When AlW4Mo5 in P4/mmm is calculated with MACE-MPA-0 (machine-learned potential), the formation energy per atom is -0.03 eV atom⁻¹.
When C₁₄H₁₂F₄At₂N₂ in P2₁/c is calculated with r²SCAN+D4 (remark: doubtful: it includes the strain energy of another functional's geometry), the formation energy per atom is -0.29 eV atom⁻¹.
We ran HSE on PdNi2AuIn2 in Cmmm (remark: doubtful: it includes the strain energy of another functional's geometry) and found that its formation energy per atom is -0.15 eV atom⁻¹.
We ran HSE on copper cadmium mercury bromide (Cu₄CdHgBr₈) in Amm2 and found that its formation energy per atom is -0.67 eV atom⁻¹.